r2SCAN+rVV10 run on Si(110), with one H on each top Si atom, etch step (*Si)(*SiH)2SiI + I(g) → (*SiH)2SiI2 + *Si• (I• breaking the Si-Si back bond), 1.25 nm² cell finished: zero-point correction to the activation barrier (from the adsorbed state) = -0.02 eV
r2SCAN+rVV10 run on p(2×2) asymmetric-dimer reconstruction of bare Ge(100), etch step (*Ge)2(*GeI)GeI → the surface without it + GeI2(g) (GeI2 leaving, with its neighbour's I; once the site has reacted with 1 I2), surface unit cell of 1.28 nm² (remark: a structure isn't fully relaxed; the saddle covers only part of the step) finished: zero-point correction to the activation barrier = -0.03 eV
r2SCAN+rVV10 run on β-phase Si₃N₄(0001) at coverages of 6.0 NH₂ nm⁻² and 6.0 NH nm⁻², reaction N-GaEt2* + NH3 + NH3 → N-GaEt(NH2)* + C2H6 + NH3 (co-reactant's ligand exchange; following N-H* + GaEt3 → N-GaEt2* + C2H6; the grafted Ga is bonded to one N and one NH2 of the surface), 1.50 nm² surface cell finished: zero-point correction to the activation barrier (from the adsorbed state) = -0.08 eV, zero-point correction to the transition-state energy (relative to the separated reactants) = 0.05 eV, zero-point correction to the co-adsorption energy of both molecules before reaction = 0.13 eV
r2SCAN+rVV10 run on 2×1-reconstructed clean Ge(001), reaction SiH2Cl2(g) → SiHCl2* + H* (dissociative adsorption; SiHCl2 goes to the B atom and H to the Ge atom) at the two atoms of one dimer (bare Ge and bare B), surface cell area 2.56 nm² (remark: the saddle covers only a later part of the step) finished: zero-point correction to the activation barrier (from the start of the path) = -0.02 eV, zero-point correction to the transition-state energy (relative to the separated reactants) = -0.01 eV
r2SCAN+rVV10 run on hydroxylated m-HfO₂(1̄11) with 2.3 terminal and 2.3 bridging OH per nm², reaction O-H* + SiH3Cl → O-SiH3* + HCl (first ligand exchange), 1.31 nm² surface cell (remark: other bonds change too) finished: zero-point correction to the activation barrier (from the adsorbed state) = -0.05 eV, zero-point correction to the transition-state energy (relative to the separated reactants) = 0.04 eV, zero-point correction to the reaction energy (from the separated reactants to the separated products) = -0.09 eV
r2SCAN+rVV10 run on hydroxylated α-cristobalite SiO₂(101) (single silanols, 4.9 OH/nm²), reaction O-AlCl2* + H2 → O-AlHCl* + HCl (co-reactant's ligand exchange; following O-H* + AlCl3 → O-AlCl2* + HCl; the grafted Al is bonded to one O and one OH of the surface), 1.63 nm² surface cell finished: zero-point correction to the activation barrier (from the adsorbed state) = 0.06 eV, zero-point correction to the transition-state energy (relative to the separated reactants) = 0.12 eV, zero-point correction to the adsorption energy before reaction = 0.06 eV, zero-point correction to the reaction energy (from the separated reactants to the separated products) = 0.07 eV
r2SCAN+rVV10 run on fluorinated anatase TiO₂(101) at 10.3 F/nm², ligand transfer F* + AlCl(CH3)2 → CH3* + AlFCl(CH3), which hands CH3 to a top Ti atom (originally bonded to 4 O and 2 F), surface unit cell of 1.16 nm² (remark: its electronic state is in doubt; the path was followed in a higher electronic state) finished: zero-point correction to the activation barrier (from the adsorbed state) = 0.08 eV, zero-point correction to the adsorption energy before reaction = 0 eV
r2SCAN+rVV10 run on bare α-Al2O3(0001), reaction SiH2(NHtBu)2 → SiH2(NHtBu)* + NHtBu* (dissociative adsorption), 1.37 nm² surface cell finished: zero-point correction to the activation barrier (from the adsorbed state) = -0.06 eV, zero-point correction to the transition-state energy (relative to the separated reactants) = 0.05 eV
r2SCAN+rVV10 run on clean (110) surface of InP, reaction Si2H6(g) → SiH3* + SiH3* (dissociative adsorption; SiH3 goes to the In atom and SiH3 to the P atom) at two top atoms that face each other across a trough (bare In and bare P), 1.47 nm² surface cell finished: zero-point correction to the activation barrier (from the adsorbed state) = 0.00 eV, zero-point correction to the transition-state energy (relative to the separated reactants) = 0.02 eV, zero-point correction to the adsorption energy before reaction = 0.02 eV, zero-point correction to the reaction energy (from the separated reactants to the product) = 0.03 eV